DFT results

formula & method & excess volume [angstrom] \\
\hline
Σ7 twist interface between two Cu(111) grains & PET-MAD (a learned potential) & 0.112 \\